Compound	Symmetry	Theory	Mean Sb-site bond distance (CN = 6) [Å]
Sb4S2TeSeCl4	Cm	HSE06+D3	2.862
SbGaSe2Te	Cm	r2SCAN+D3(BJ)	2.925